First-principles data

With harmonic transition-state theory on r²SCAN+rVV10//rev-vdW-DF2, we obtain for O3* dissociation to O2* + O* on CO/Ir(111) with 7.8 CO species/nm² (cell cross-section 1.03 nm^2) (remark: the same calculation in rev-vdW-DF2 missed its lab check on clean surfaces' barriers; the layer rearranges into a higher form than its reference, and a lower one may exist; no saddle, as the path falls straight to the products) a log10 of the backward rate constant in s⁻¹ (300 °C, per site at unit coverages) of -5.1 and a log10 of the reaction probability per collision from the gas (300 °C, if the layer doesn't block it) of 0.0. Calculations on the reaction Rh(cod)(Cp)* + O* → Rh(cyclo[CH2CH2CHCHCH2CHCHCH])(Cp)* + OH* on Rh(100) (cod: 1,5-cyclooctadiene) with harmonic transition-state theory on rev-vdW-DF2 (remark: this method missed its lab check on barriers; an adsorbate's ring lies on the surface, and has nearly left its metal; a lower path, on which other bonds change too, may exist) yield a log10 of the backward rate constant in s⁻¹ (300 °C, per site at unit coverages) of -15.0. Calculations on the dissociation step SiI2OH(a) → SiI2(a) + OH(a) on the Si-terminated (10-11) slab of hexagonal MoSi2 with harmonic transition-state theory on rev-vdW-DF2 (remark: this method missed its lab check on barriers; the surface itself rearranges) yield a log10 of the backward rate constant in s⁻¹ (300 °C, per site at unit coverages) of 9.2. Calculations on the reaction RuCp2* + O* → Ru(Cp)* + cyclo[CH(O)CHCHCHCH]* on Ru(10-15) with harmonic transition-state theory on optB88-vdW//rev-vdW-DF2 (remark: the same calculation in rev-vdW-DF2 missed its lab check on barriers; an adsorbate's ring lies on the surface, and has nearly left its metal; only an estimate, as no saddle converged) yield a log10 of the backward rate constant in s⁻¹ (300 °C, per site at unit coverages) of -8.0. Calculations on H2O2(ad) → 2 OH(ad) on Mo(110) (CH2CHCH2 precoverage: 2.7 nm⁻²) (cell cross-section 1.12 nm^2) with harmonic transition-state theory on r²SCAN+rVV10//rev-vdW-DF2 (remark: the same calculation in rev-vdW-DF2 missed its lab check on clean surfaces' barriers; no saddle, as the path falls straight to the products; may be too fast, as any rise to the separated fragments isn't counted; a reactant or product has no intact minimum) yield a log10 of the backward rate constant in s⁻¹ (300 °C, per site at unit coverages) of -34.4. Calculations on HI* dissociation into H* and I* on O-precovered, Si-terminated tetragonal WSi2(112) (14.5 O/nm²) (cell cross-section 1.24 nm^2) with harmonic transition-state theory on optB88-vdW//rev-vdW-DF2 (remark: the same calculation in rev-vdW-DF2 missed its lab check on clean surfaces' barriers; the surface itself rearranges; the layer rearranges into a lower form than its reference; the layer has a lower arrangement that the search missed; the barrier may be too high, as the path starts above the reactants' lowest state; the layer rearranges into a higher form than its reference, and a lower one may exist; may include a further rebuilding of the surface) yield a log10 of the backward rate constant in s⁻¹ (300 °C, per site at unit coverages) of -11.6. With harmonic transition-state theory on optB88-vdW//rev-vdW-DF2, we obtain for the reaction AlH2(dmap)* → AlH(dmap)* + H* on Al/Cu-terminated θ-CuAl2(101) (dmap: 1-dimethylamino-2-propoxide) (remark: the same calculation in rev-vdW-DF2 missed its lab check on barriers; the path may not begin at the reactant's pose) a log10 of the backward rate constant in s⁻¹ (300 °C, per site at unit coverages) of 7.2 and a log10 of the reaction probability per collision from the gas (300 °C) of 0.0. With harmonic transition-state theory on RPBE//rev-vdW-DF2, we obtain for the reaction Si3H8* → SiH3SiHSiH3* + H* on Si-terminated CoSi2(111) precovered with 2.7 Me-amd per nm² (1.49 nm² cell, Me-amd: N,N'-dimethylacetamidinate) (remark: the layer rearranges into a lower form than its reference; the layer has a lower arrangement that the search missed; the surface itself rearranges; the layer rearranges into a higher form than its reference, and a lower one may exist) a log10 of the backward rate constant in s⁻¹ (300 °C, per site at unit coverages) of 13.1. With harmonic transition-state theory on RPBE//rev-vdW-DF2, we obtain for SiH2I2(ads) → SiH2I(ads) + I(ads) on NbSi2(10-12) (Si termination, Nb precoverage 16.9 nm⁻²) (cell cross-section 1.53 nm^2) (remark: the surface itself rearranges; the layer rearranges into a lower form than its reference; an adsorbed state may be short-lived; the layer has a lower arrangement that the search missed; the layer is metastable; no saddle, as the path falls straight to the products; may be too fast, as any rise to the separated fragments isn't counted; a reactant or product has no intact minimum; further bonds break past the saddle) a log10 of the backward rate constant in s⁻¹ (300 °C, per site at unit coverages) of -17.1.